DFT results

monoclinic GeSi3 (Cc), +3% [100] uniaxial strain / PET-OMat-S (machine-learned potential) / energy difference ΔE with respect to the unstrained lattice 6.643 meV atom⁻¹ / longitudinal stress in uniaxial tension (+) or compression (−) 3.424 GPa